{"formula": "Si", "sg": "Fd-3m", "case": "interstitial hydrogen atom at a 90° Shockley partial dislocation, Burgers vector 1/6⟨112⟩, line along ⟨110⟩, glide plane (111), core structure: glide set, with the single-period reconstruction, one defect per 15.4 Å of line", "xc": "HSE06 on r²SCAN geometries", "remark": "the same calculation in r2SCAN missed its lab check; the clean core has a lower form, which was corrected for", "dislocation binding energy for a Fermi level 0.1 eV above the valence band maximum, positive if attractive [eV]": 0.43, "dislocation binding energy for a Fermi level 0.98 eV above the valence band maximum, positive if attractive [eV]": 0.90}
{"formula": "SiC", "sg": "P6_3mc", "case": "interstitial boron at the basal 90° Shockley partial with an silicon core, 4H polytype, Burgers vector 1/3⟨1-100⟩, line along ⟨11-20⟩, glide plane (0001), core structure: glide set, with the double-period reconstruction, one defect per 12.3 Å of line", "xc": "r2SCAN", "remark": "this method missed its lab check in Si; the clean core has a lower form, which was corrected for; the core shifts or is rebuilt, so it depends on the defects' spacing", "dislocation binding energy for a Fermi level 0.48 eV above the valence band maximum, positive if attractive [eV]": 2.54, "dislocation binding energy for a Fermi level 2.4 eV above the valence band maximum, positive if attractive [eV]": 4.04}
{"formula": "GaAs", "sg": "F-43m", "case": "Be on Ga's site at the perfect screw dislocation, Burgers vector 1/2⟨110⟩, line along ⟨110⟩, core structure: glide set, reconstructed with a double period, one defect per 16.0 Å of line", "xc": "HSE06 on r²SCAN geometries", "remark": "the same calculation in r2SCAN missed its lab check in Si", "E_b to the dislocation (q = -1, E_b > 0 attractive) [eV]": 0.07}
{"formula": "AlN", "sg": "P63mc", "case": "S on N's site at the perfect basal screw dislocation, Burgers vector 1/3⟨11-20⟩, line along ⟨11-20⟩, core structure: shuffle set, in the middle of a six-membered ring, one defect per 12.4 Å of line", "xc": "HSE06 on r²SCAN geometries", "remark": "the same calculation in r2SCAN missed its lab check in Si", "E_b to the dislocation (q = +1, E_b > 0 attractive) [eV]": 1.23}
{"formula": "Al", "sg": "Fm-3m", "case": "substitutional Sb (Al site) at the 1/2⟨110⟩ dislocation of 60° character, 1/2⟨110⟩(111) slip system, dislocation line along ⟨110⟩, one defect every 8.5 Å along the dislocation", "xc": "RPBE on PBEsol geometries", "remark": "the same calculation in r2SCAN missed its lab check", "binding energy to the dislocation (positive = attractive) [eV]": 0.48}
{"formula": "InP", "sg": "F-43m", "case": "Ga_P at the In core of the 30° Shockley partial dislocation, Burgers vector 1/6⟨112⟩, line along ⟨110⟩, glide plane (111), core structure: glide set, with its core atoms paired along the line, one defect per 16.7 Å of line", "xc": "r2SCAN", "remark": "this method missed its lab check in Si", "binding energy to the dislocation, positive if they attract, Fermi level 65% of the way up the gap, charge 0 at the core and -1 in the bulk [eV]": 1.18, "E_b to the dislocation (q = 0, E_b > 0 attractive) [eV]": 1.31}
{"formula": "W", "sg": "Im-3m", "case": "substitutional Ta on the W site at the 1/2⟨111⟩ 71° mixed dislocation, 1/2⟨111⟩(110) slip system, dislocation line along ⟨111⟩, one defect every 8.2 Å along the dislocation", "xc": "RPBE on PBEsol geometries", "remark": "the same calculation in r2SCAN missed its lab check", "binding energy to the dislocation (positive = attractive) [eV]": 0.25}
{"formula": "Ge", "sg": "Fd-3m", "case": "N substituting for Ge at the Lomer dislocation, Burgers vector 1/2⟨110⟩, line along ⟨110⟩, glide plane (001), core structure: 5/7 ring, one defect per 16.1 Å of line", "xc": "HSE06 on r²SCAN geometries", "remark": "the same calculation in r2SCAN missed its lab check in Si; an electronic state is unsure; the crystal between the cell's cores is strongly sheared", "dislocation binding energy for a Fermi level 0.05 eV above the valence band maximum, positive if attractive [eV]": 2.14, "dislocation binding energy for a Fermi level 0.14 eV above the valence band maximum, positive if attractive [eV]": 2.14}
{"formula": "ZnO", "sg": "P6_3mc", "case": "arsenic on the oxygen site at the undissociated basal-plane screw dislocation, Burgers vector 1/3⟨11-20⟩, line along ⟨11-20⟩, core structure: shuffle set, in the middle of a six-membered ring, one defect per 12.9 Å of line", "xc": "HSE06 on r²SCAN geometries", "remark": "the same calculation in r2SCAN missed its lab check in Si; the core shifts or is rebuilt, so it depends on the defects' spacing", "dislocation binding energy for a Fermi level 0.03 eV above the valence band maximum, positive if attractive [eV]": 3.05, "dislocation binding energy for a Fermi level 2.46 eV above the valence band maximum, positive if attractive [eV]": 1.18}
{"formula": "Au", "sg": "Fm-3m", "case": "Zn on Au's site at the 1/2⟨110⟩ 60° dislocation, Burgers vector 1/2⟨110⟩, line along ⟨110⟩, glide plane (111), one defect per 8.7 Å of line", "xc": "r²SCAN on PBEsol geometries", "remark": "this method missed its lab check in other metals", "binding energy to the dislocation (positive = attractive) [eV]": 0.09}
{"formula": "Nb", "sg": "Im-3m", "case": "substitutional Sb (Nb site) at the 1/2⟨111⟩ dislocation of edge character, 1/2⟨111⟩(110) slip system, dislocation line along ⟨112⟩, one defect every 8.0 Å along the dislocation", "xc": "PBEsol", "remark": "the same calculation in r2SCAN missed its lab check in other metals", "binding energy to the dislocation (positive = attractive) [eV]": 0.09}
{"formula": "BAs", "sg": "F-43m", "case": "Cd_B at the As core of the 30° Shockley partial dislocation, Burgers vector 1/6⟨112⟩, line along ⟨110⟩, glide plane (111), core structure: glide set, with its core atoms paired along the line, one defect per 13.5 Å of line", "xc": "HSE06 on r²SCAN geometries", "remark": "the same calculation in r2SCAN missed its lab check in Si; includes the potential of a charged line, which depends on the cell", "E_b to the dislocation (q = -1, E_b > 0 attractive) [eV]": 1.64}
{"formula": "GaN", "sg": "P6_3mc", "case": "titanium on the gallium site at the undissociated basal-plane screw dislocation, Burgers vector 1/3⟨11-20⟩, line along ⟨11-20⟩, core structure: shuffle set, in the middle of a six-membered ring, one defect per 12.7 Å of line", "xc": "HSE06 on r²SCAN geometries", "remark": "the same calculation in r2SCAN missed its lab check in Si", "dislocation binding energy for a Fermi level 0.16 eV above the valence band maximum, positive if attractive [eV]": 0.56, "dislocation binding energy for a Fermi level 2.98 eV above the valence band maximum, positive if attractive [eV]": 1.06}
{"formula": "GaSb", "sg": "F-43m", "case": "Be_Ga at the Ga core of the 90° Shockley partial dislocation, Burgers vector 1/6⟨112⟩, line along ⟨110⟩, glide plane (111), core structure: glide set, with the double-period reconstruction, one defect per 17.3 Å of line", "xc": "HSE06 on r²SCAN geometries", "remark": "the same calculation in r2SCAN missed its lab check in Si; includes the potential of a charged line, which depends on the cell; an electronic state is unsure", "dislocation binding energy for a Fermi level 0.1 eV above the valence band maximum, positive if attractive [eV]": 0.28, "dislocation binding energy for a Fermi level 0.68 eV above the valence band maximum, positive if attractive [eV]": -0.19}
{"formula": "Co", "sg": "P6_3/mmc", "case": "Pt_Co at a basal <a>-type edge dislocation, b = 1/3⟨11-20⟩, line direction ⟨1-100⟩, slip plane (0001), one defect per 8.7 Å of dislocation line", "xc": "r²SCAN on RPBE geometries", "remark": "this method missed its lab check in other metals; this method wrongly puts fcc cobalt below hcp", "binding energy to the dislocation (positive = attractive) [eV]": 0.15}
{"formula": "CdTe", "sg": "F-43m", "case": "Na on Cd's site at the perfect screw dislocation, Burgers vector 1/2⟨110⟩, line along ⟨110⟩, core structure: shuffle set, in the middle of a six-membered ring, one defect per 18.5 Å of line", "xc": "HSE06 on r²SCAN geometries", "remark": "the same calculation in r2SCAN missed its lab check in Si", "E_b to the dislocation (q = -1, E_b > 0 attractive) [eV]": 0.60}
{"formula": "GaP", "sg": "F-43m", "case": "Ga-site Ni impurity at the Lomer edge dislocation with P core, Burgers vector 1/2⟨110⟩, line along ⟨110⟩, glide plane (001), core structure: 5/7 ring, one defect per 15.4 Å of line", "xc": "r2SCAN", "remark": "this method missed its lab check in Si; may be much too strong, as the cell's other dislocations add to the shear; includes the potential of a charged line, which depends on the cell; the crystal between the cell's cores is strongly sheared", "E_b to the dislocation (q = -1, E_b > 0 attractive) [eV]": 0.84, "E_b to the dislocation (q = -2, E_b > 0 attractive) [eV]": 1.30}